Simulation summary

Formula & Case & Functional & Remark & Result \\
\hline
H⁺ dissociation from aqueous [Zn(C2H5O7P2)(H2O)4]⁻ to form [Zn(C2H4O7P2)(H2O)4]²⁻ & ligand, in any protonation state: 1-hydroxyethane-1,1-diphosphonate & r2SCAN-D4/SMD//B3LYP-D4 with 12 explicit outer waters & the same calculation in ωB97M-V/SMD missed its lab check; the method's mean absolute error on like measurements is 2.6 log units & −log₁₀ K_a (T = 25 °C) 5.4 \\
aqueous protolytic equilibrium [In(HSO4)(H2O)5]²⁺ ⇄ [In(SO4)(H2O)5]⁺ + H⁺ & ligand, in any protonation state: sulfate & ωB97M-V/SMD//B3LYP-D4 with 12 explicit outer waters & this method missed its lab check; the method's mean absolute error on like measurements is 1.6 log units & −log₁₀ K_a (T = 25 °C) -4.5; standard Gibbs energy of reaction (Δ_rG°) at 25 °C -25.5 kJ/mol \\
the aqueous equilibrium [VO2F(OH)]⁻ ⇌ [VO3F]²⁻ + H⁺ & - & r2SCAN-D4/SMD//B3LYP-D4 with no outer waters and a literature proton hydration energy & the same calculation in ωB97M-V/SMD missed its lab check; the method's mean absolute error on like measurements is 4.0 log units & −log₁₀ K_a (T = 25 °C) 13.4 \\
the aqueous equilibrium HSO3⁻ ⇌ SO3²⁻ + H⁺ & ligand, in any protonation state: sulfite & ωB97M-V/SMD//B3LYP-D4 with 12 explicit outer waters plus a DLPNO-CCSD(T) correction found without them & the method's mean absolute error on like measurements is 1.0 log units & −log₁₀ K_a (T = 25 °C) 6.9 \\
formation of [ZnF2(OH)(H2O)]⁻ from [ZnF2(H2O)4] in aqueous solution with release of 2 H2O and one H⁺ & - & r2SCAN-D4/SMD//B3LYP-D4 with no outer waters and a literature proton hydration energy & the same calculation in ωB97M-V/SMD missed its lab check; the method's mean absolute error on like measurements is 4.0 log units & −log₁₀ K_a (T = 25 °C) 8.7 \\
ionization equilibrium [Cu(C2HO4)(H2O)5]⁺ ⇌ H⁺ + [Cu(C2O4)(H2O)4] + H2O in aqueous media & ligand, in any protonation state: oxalate & r2SCAN-D4/SMD//B3LYP-D4 with no outer waters and a literature proton hydration energy & the same calculation in ωB97M-V/SMD missed its lab check; the method's mean absolute error on like measurements is 4.0 log units & −log₁₀ K_a (T = 25 °C) -5.0 \\
H⁺ release from [Y(OH)(H2O)7]²⁺ yielding [Y(OH)2(H2O)5]⁺ + H2O in water & - & PBE0-D3(BJ)/SMD//B3LYP-D4 with 12 explicit outer waters & the same calculation in ωB97M-V/SMD missed its lab check; the method's mean absolute error on like measurements is 2.2 log units & −log₁₀ K_a (T = 25 °C) 5.8 \\
aqueous equilibrium [Sc(NH3)(H2O)7]³⁺ ⇌ [Sc(NH3)(OH)(H2O)4]²⁺ + 2 H2O + H⁺ & - & ωB97M-V/SMD//B3LYP-D4 with 12 explicit outer waters & this method missed its lab check; the method's mean absolute error on like measurements is 1.6 log units & −log₁₀ K_a (T = 25 °C) 2.3; standard Gibbs energy of reaction (Δ_rG°) at 25 °C 13.0 kJ/mol \\
the aqueous equilibrium [In(C2H6O7P2)(OH)(H2O)3] ⇌ [In(C2H5O7P2)(OH)(H2O)3]⁻ + H⁺ & ligand, in any protonation state: 1-hydroxyethane-1,1-diphosphonate & r2SCAN-D4/SMD//B3LYP-D4 with 12 explicit outer waters & the same calculation in ωB97M-V/SMD missed its lab check; the method's mean absolute error on like measurements is 2.6 log units & −log₁₀ K_a (T = 25 °C) 1.7 \\
the aqueous equilibrium [Co(C3H4N2)(H2O)5]²⁺ ⇌ [Co(C3H4N2)(OH)(H2O)4]⁺ + H⁺ & ligand, in any protonation state: pyrazole & r2SCAN-D4/SMD//B3LYP-D4 with 12 explicit outer waters & the same calculation in ωB97M-V/SMD missed its lab check; the method's mean absolute error on like measurements is 2.6 log units & −log₁₀ K_a (T = 25 °C) 5.1 \\
aqueous protolytic equilibrium [In(NO3)(H2O)5]²⁺ ⇄ [In(NO3)(OH)(H2O)4]⁺ + H⁺ & ligand, in any protonation state: nitrate & r2SCAN-D4/SMD//B3LYP-D4 with 12 explicit outer waters & the same calculation in ωB97M-V/SMD missed its lab check; the method's mean absolute error on like measurements is 2.6 log units & −log₁₀ K_a (T = 25 °C) -0.9 \\
the aqueous equilibrium [Zn(NH2OH)(H2O)5]²⁺ ⇌ [Zn(NH2OH)(OH)(H2O)4]⁺ + H⁺ & ligand, in any protonation state: hydroxylamine & r2SCAN-D4/SMD//B3LYP-D4 with 12 explicit outer waters & the same calculation in ωB97M-V/SMD missed its lab check; the method's mean absolute error on like measurements is 2.6 log units & −log₁₀ K_a (T = 25 °C) 4.4 \\
[BiF(H2O)7]²⁺ = [BiF(OH)(H2O)3]⁺ + 3 H2O + H⁺ (aqueous) & - & r2SCAN-D4/SMD//B3LYP-D4 with 12 explicit outer waters & the same calculation in ωB97M-V/SMD missed its lab check; the method's mean absolute error on like measurements is 2.6 log units & −log₁₀ K_a (T = 25 °C) 0.6 \\
dissociation C3H4N2 ⇌ C3H3N2⁻ + H⁺ in water & ligand, in any protonation state: imidazole & PBE0-D3(BJ)/SMD//B3LYP-D4 with no outer waters and a literature proton hydration energy & the same calculation in ωB97M-V/SMD missed its lab check; the method's mean absolute error on like measurements is 3.8 log units & −log₁₀ K_a (T = 25 °C) 19.6 \\
the aqueous equilibrium [Pd(OH)2(H2O)4]²⁺ ⇌ [Pd(OH)3(H2O)3]⁺ + H⁺ & - & r2SCAN-D4/SMD//B3LYP-D4 with no outer waters and a literature proton hydration energy & the same calculation in ωB97M-V/SMD missed its lab check; the method's mean absolute error on like measurements is 4.0 log units & −log₁₀ K_a (T = 25 °C) -8.7 \\
H⁺ release on reaction of aqueous [MoOF5]⁻ with H2O to form [MoOF5(OH)]²⁻ & - & PBE0-D3(BJ)/SMD//B3LYP-D4 with no outer waters and a literature proton hydration energy & the same calculation in ωB97M-V/SMD missed its lab check; the method's mean absolute error on like measurements is 4.1 log units & −log₁₀ K_a (T = 25 °C) 15.6 \\
aqueous protolytic equilibrium [Fe(C6H5O2)(H2O)4]²⁺ ⇄ [Fe(C6H4O2)(H2O)4]⁺ + H⁺ & ligand, in any protonation state: catecholate & ωB97M-V/SMD//B3LYP-D4 with no outer waters and a literature proton hydration energy & this method missed its lab check; the method's mean absolute error on like measurements is 4.1 log units; a ligand is largely a radical, so the oxidation state is only formal & −log₁₀ K_a (T = 25 °C) -7.9; standard Gibbs energy of reaction (Δ_rG°) at 25 °C -45.4 kJ/mol \\
aqueous protolytic equilibrium [Mn(OH)(H2O)5]²⁺ ⇄ [Mn(OH)2(H2O)4]⁺ + H⁺ & - & ωB97M-V/SMD//B3LYP-D4 with 12 explicit outer waters & this method missed its lab check; the method's mean absolute error on like measurements is 1.6 log units; a structure keeps a stray imaginary mode & −log₁₀ K_a (T = 25 °C) 2.8; standard Gibbs energy of reaction (Δ_rG°) at 25 °C 15.9 kJ/mol \\
aqueous protolytic equilibrium [Al(C5H7O2)(H2O)4]²⁺ ⇄ [Al(C5H7O2)(OH)(H2O)3]⁺ + H⁺ & ligand, in any protonation state: acetylacetonate & LC-ωPBE-D3(BJ)/SMD//B3LYP-D4 with no outer waters and a literature proton hydration energy & the same calculation in ωB97M-V/SMD missed its lab check; the method's mean absolute error on like measurements is 4.1 log units & −log₁₀ K_a (T = 25 °C) 2.8 \\
aqueous equilibrium [RuF5(H2O)]²⁻ ⇌ [RuF5(OH)]³⁻ + H⁺ & - & r2SCAN-D4/SMD//B3LYP-D4 with 12 explicit outer waters & the same calculation in ωB97M-V/SMD missed its lab check; the method's mean absolute error on like measurements is 2.6 log units & −log₁₀ K_a (T = 25 °C) 9.0 \\
the aqueous equilibrium [Zr(C2H3O2)(OH)3(H2O)2] ⇌ [Zr(C2H3O2)(OH)4(H2O)]⁻ + H⁺ & ligand, in any protonation state: acetate & r2SCAN-D4/SMD//B3LYP-D4 with 12 explicit outer waters & the same calculation in ωB97M-V/SMD missed its lab check; the method's mean absolute error on like measurements is 2.6 log units & −log₁₀ K_a (T = 25 °C) 5.9 \\
protolytic equilibrium [CrO2Cl(OH)] ⇌ [CrO3Cl]⁻ + H⁺ in aqueous medium & - & PBE0-D3(BJ)/SMD//B3LYP-D4 with no outer waters and a literature proton hydration energy & the same calculation in ωB97M-V/SMD missed its lab check; the method's mean absolute error on like measurements is 4.1 log units & −log₁₀ K_a (T = 25 °C) -7.5 \\
the aqueous equilibrium [TiF2(OH)2(H2O)2] ⇌ [TiF2(OH)3(H2O)]⁻ + H⁺ & - & ωB97M-V/SMD//B3LYP-D4 with 12 explicit outer waters plus a DLPNO-CCSD(T) correction found without them & the same calculation in ωB97M-V/SMD missed its lab check; the method's mean absolute error on like measurements is 1.9 log units & −log₁₀ K_a (T = 25 °C) 7.6 \\
H⁺ dissociation from aqueous [Zr(OH)5(H2O)]⁻ to form [Zr(OH)6]²⁻ & - & ωB97M-V/C-PCM//B3LYP-D4 with no outer waters and a literature proton hydration energy & the same calculation in ωB97M-V/SMD missed its lab check & −log₁₀ K_a (T = 25 °C) 15.7 \\